Relaxed structures from a DFT study of the reaction SiCl2(g) → SiCl2* (addition to dangling bonds; one Si atom bonds to the bare site) at a bare Si atom on otherwise H-covered 3C-SiC(001)-2×1

They can include metastable forms and reference structures, such as a clean host or a free molecule. Learned potentials proposed many of the starting structures, and made any amorphous part.

A slab (C48Cl2H31Si65, net moment 1 μB), relaxed in r2SCAN+rVV10 with the first 48 atoms held:
146
Lattice="12.311 0 0 0 12.311 0 0 0 25" pbc="T T F"
H 1.539 1.739 6
H 4.617 1.739 6
H 7.694 1.739 6
H 10.772 1.739 6
H 1.539 4.416 6
H 4.617 4.416 6
H 7.694 4.416 6
H 10.772 4.416 6
H 1.539 7.895 6
H 4.617 7.895 6
H 7.694 7.895 6
H 10.772 7.895 6
H 1.539 10.572 6
H 4.617 10.572 6
H 7.694 10.572 6
H 10.772 10.572 6
Si 1.539 1.21 7.393
Si 4.617 1.21 7.393
Si 7.694 1.21 7.393
Si 10.772 1.21 7.393
Si 1.539 4.946 7.393
Si 4.617 4.946 7.393
Si 7.694 4.946 7.393
Si 10.772 4.946 7.393
Si 1.539 7.365 7.393
Si 4.617 7.365 7.393
Si 7.694 7.365 7.393
Si 10.772 7.365 7.393
Si 1.539 11.101 7.393
Si 4.617 11.101 7.393
Si 7.694 11.101 7.393
Si 10.772 11.101 7.393
C 0 1.539 8.399
C 3.078 1.539 8.399
C 6.156 1.539 8.399
C 9.233 1.539 8.399
C 0 4.617 8.399
C 3.078 4.617 8.399
C 6.156 4.617 8.399
C 9.233 4.617 8.399
C 0 7.694 8.399
C 3.078 7.694 8.399
C 6.156 7.694 8.399
C 9.233 7.694 8.399
C 0 10.772 8.399
C 3.078 10.772 8.399
C 6.156 10.772 8.399
C 9.233 10.772 8.399
Si 3.09 0 9.527
Si 6.143 0 9.526
Si 9.246 0 9.526
Si 12.3 0.001 9.526
Si 3.089 3.077 9.456
Si 6.144 3.078 9.457
Si 9.245 3.078 9.458
Si 12.3 3.078 9.457
Si 3.089 6.156 9.526
Si 6.142 6.155 9.526
Si 9.246 6.155 9.527
Si 12.299 6.156 9.527
Si 3.089 9.234 9.456
Si 6.144 9.233 9.457
Si 9.245 9.233 9.457
Si 12.3 9.233 9.456
C 1.539 3.078 10.534
C 7.694 3.079 10.534
C 1.539 9.233 10.534
C 7.695 9.231 10.537
C 1.539 0 10.575
C 4.616 0 10.627
C 7.695 0.001 10.574
C 10.773 0.001 10.627
C 4.616 3.076 10.584
C 10.774 3.078 10.587
C 1.539 6.156 10.575
C 4.616 6.156 10.627
C 7.694 6.155 10.576
C 10.772 6.155 10.629
C 4.616 9.235 10.586
C 10.773 9.232 10.588
Si 1.539 1.552 11.624
Si 7.694 1.553 11.623
Si 1.539 4.604 11.624
Si 7.692 4.607 11.627
Si 1.539 7.707 11.624
Si 7.688 7.7 11.627
Si 1.539 10.759 11.624
Si 7.69 10.761 11.62
Si 4.617 1.551 11.717
Si 10.773 1.552 11.718
Si 4.614 4.602 11.712
Si 10.775 4.604 11.72
Si 4.613 7.708 11.714
Si 10.778 7.704 11.719
Si 4.615 10.761 11.717
Si 10.777 10.761 11.714
C 0.02 1.546 12.76
C 3.058 1.545 12.759
C 6.176 1.544 12.757
C 9.212 1.546 12.756
C 0.023 4.613 12.764
C 3.058 4.609 12.756
C 6.168 4.606 12.755
C 9.213 4.606 12.758
C 0.024 7.699 12.763
C 3.057 7.703 12.757
C 6.169 7.703 12.761
C 9.215 7.697 12.767
C 0.021 10.766 12.758
C 3.057 10.765 12.76
C 6.175 10.769 12.759
C 9.216 10.773 12.757
Si 0.349 0 13.791
Si 2.73 0.001 13.791
Si 6.503 0.003 13.794
Si 8.885 0.007 13.795
Si 0.35 3.078 13.808
Si 2.731 3.078 13.805
Si 6.501 3.075 13.805
Si 8.883 3.075 13.806
Si 8.886 6.145 13.791
Si 0.357 6.155 13.799
Si 2.751 6.155 13.789
Si 6.501 6.15 13.796
Si 0.344 9.235 13.807
Si 2.728 9.233 13.807
Si 6.486 9.238 13.806
Si 8.866 9.237 13.767
H 3.44 0 15.095
H 5.791 0.003 15.095
H 9.611 0.01 15.087
H 3.45 3.081 15.104
H 5.785 3.072 15.106
H 9.601 3.075 15.105
H 11.944 3.077 15.108
H 9.603 6.134 15.09
H 3.515 6.155 15.069
H 11.955 6.16 15.102
H 3.447 9.231 15.106
H 5.778 9.243 15.108
H 9.634 9.233 15.078
H 11.922 9.236 15.101
H 11.951 12.307 15.096
Si 8.528 8.504 16.694
Cl 8.024 10.484 17.219
Cl 10.395 8.283 17.63

A slab (C48Cl2H31Si65, net moment 1 μB), relaxed in r2SCAN+rVV10 with the first 48 atoms held:
146
Lattice="12.311 0 0 0 12.311 0 0 0 25" pbc="T T F"
H 1.539 1.739 6
H 4.617 1.739 6
H 7.694 1.739 6
H 10.772 1.739 6
H 1.539 4.416 6
H 4.617 4.416 6
H 7.694 4.416 6
H 10.772 4.416 6
H 1.539 7.895 6
H 4.617 7.895 6
H 7.694 7.895 6
H 10.772 7.895 6
H 1.539 10.572 6
H 4.617 10.572 6
H 7.694 10.572 6
H 10.772 10.572 6
Si 1.539 1.21 7.393
Si 4.617 1.21 7.393
Si 7.694 1.21 7.393
Si 10.772 1.21 7.393
Si 1.539 4.946 7.393
Si 4.617 4.946 7.393
Si 7.694 4.946 7.393
Si 10.772 4.946 7.393
Si 1.539 7.365 7.393
Si 4.617 7.365 7.393
Si 7.694 7.365 7.393
Si 10.772 7.365 7.393
Si 1.539 11.101 7.393
Si 4.617 11.101 7.393
Si 7.694 11.101 7.393
Si 10.772 11.101 7.393
C 0 1.539 8.399
C 3.078 1.539 8.399
C 6.156 1.539 8.399
C 9.233 1.539 8.399
C 0 4.617 8.399
C 3.078 4.617 8.399
C 6.156 4.617 8.399
C 9.233 4.617 8.399
C 0 7.694 8.399
C 3.078 7.694 8.399
C 6.156 7.694 8.399
C 9.233 7.694 8.399
C 0 10.772 8.399
C 3.078 10.772 8.399
C 6.156 10.772 8.399
C 9.233 10.772 8.399
Si 3.09 0 9.527
Si 6.143 0 9.526
Si 9.245 0 9.527
Si 12.299 0 9.527
Si 3.089 3.077 9.456
Si 6.144 3.078 9.457
Si 9.246 3.078 9.457
Si 12.3 3.078 9.456
Si 3.089 6.155 9.525
Si 6.142 6.156 9.526
Si 9.245 6.156 9.527
Si 12.3 6.156 9.526
Si 3.089 9.234 9.456
Si 6.144 9.233 9.457
Si 9.246 9.233 9.457
Si 12.3 9.233 9.456
C 1.539 3.078 10.533
C 7.695 3.079 10.537
C 1.539 9.233 10.533
C 7.695 9.232 10.537
C 1.539 0 10.575
C 4.616 0 10.627
C 7.694 0 10.574
C 10.772 0 10.627
C 4.616 3.077 10.585
C 10.773 3.078 10.588
C 1.539 6.156 10.574
C 4.616 6.156 10.626
C 7.694 6.155 10.577
C 10.772 6.155 10.629
C 4.616 9.235 10.585
C 10.773 9.233 10.588
Si 1.539 1.552 11.623
Si 7.694 1.551 11.623
Si 1.54 4.604 11.623
Si 7.69 4.608 11.627
Si 1.54 7.707 11.622
Si 7.69 7.703 11.628
Si 1.538 10.759 11.623
Si 7.694 10.76 11.623
Si 4.616 1.551 11.717
Si 10.773 1.551 11.718
Si 4.613 4.602 11.713
Si 10.779 4.604 11.718
Si 4.613 7.709 11.713
Si 10.779 7.707 11.718
Si 4.616 10.76 11.717
Si 10.773 10.76 11.718
C 0.02 1.545 12.758
C 3.057 1.545 12.759
C 6.175 1.544 12.758
C 9.212 1.544 12.757
C 0.025 4.611 12.761
C 3.057 4.61 12.757
C 6.168 4.606 12.758
C 9.218 4.606 12.765
C 0.025 7.7 12.761
C 3.057 7.701 12.757
C 6.168 7.706 12.757
C 9.218 7.705 12.765
C 0.02 10.766 12.758
C 3.057 10.766 12.759
C 6.175 10.767 12.758
C 9.212 10.767 12.757
Si 0.348 0 13.79
Si 2.729 0 13.79
Si 6.503 0 13.79
Si 8.885 0 13.79
Si 0.348 3.076 13.808
Si 2.729 3.078 13.805
Si 6.5 3.074 13.807
Si 8.883 3.069 13.809
Si 0.352 6.156 13.796
Si 2.748 6.155 13.79
Si 6.494 6.155 13.791
Si 8.874 6.155 13.758
Si 0.348 9.235 13.808
Si 2.729 9.233 13.805
Si 6.5 9.238 13.807
Si 8.883 9.242 13.809
H 3.44 0 15.093
H 5.793 0 15.094
H 9.596 0 15.093
H 11.948 0 15.094
H 3.449 3.08 15.103
H 5.786 3.072 15.108
H 9.6 3.066 15.106
H 11.937 3.074 15.104
H 3.51 6.155 15.071
H 9.552 6.153 15.12
H 11.935 6.156 15.09
H 3.449 9.232 15.104
H 5.785 9.239 15.107
H 9.6 9.247 15.106
H 11.937 9.235 15.104
Si 9.298 6.136 17.282
Cl 10.647 4.544 17.498
Cl 10.606 7.762 17.506
